Calculated properties

1. Bi4(Te2O10)(IO3)2Cl2 in Cc: r²SCAN number of electrons in occupied 6s states per Bi atom 1.8, centre of gravity of the occupied Bi 6s states with respect to the top of the valence band -7.87 eV, number of electrons in occupied 6p states per Bi atom 1.2, centre of gravity of the occupied Bi 6p states with respect to the top of the valence band -3.62 eV, number of electrons in occupied 5s states per Te atom 0.7, centre of gravity of the occupied Te 5s states with respect to the top of the valence band -9.66 eV
2. Y3Ru2Zn4 in C2/m: r²SCAN number of electrons in occupied 4d states per Y atom 2.3, normalized first moment of the occupied Y 4d projected density of states about E_F -2.16 eV, number of electrons in occupied 4d states per Ru atom 7.8, normalized first moment of the occupied Ru 4d projected density of states about E_F -1.73 eV, number of electrons in occupied 3d states per Zn atom 9.9, normalized first moment of the occupied Zn 3d projected density of states about E_F -7.31 eV
3. rubidium thorium oxide (Rb₄ThO₄) in C2/m: r²SCAN number of electrons in occupied 4p states per Rb atom 5.9, centre of gravity of the occupied Rb 4p states with respect to the top of the valence band -10.74 eV, number of electrons in occupied 6d states per Th atom 1.5, centre of gravity of the occupied Th 6d states with respect to the top of the valence band -1.79 eV, number of electrons in occupied 5f states per Th atom 0.7, centre of gravity of the occupied Th 5f states with respect to the top of the valence band -0.85 eV
4. strontium vanadium nitride (Sr₂VN₃) in C2/c: r²SCAN number of electrons in occupied 3d states per V atom 3.2, centre of gravity of the occupied V 3d states with respect to the top of the valence band -2.72 eV, number of electrons in occupied 2p states per N atom 4.4, centre of gravity of the occupied N 2p states with respect to the top of the valence band -1.90 eV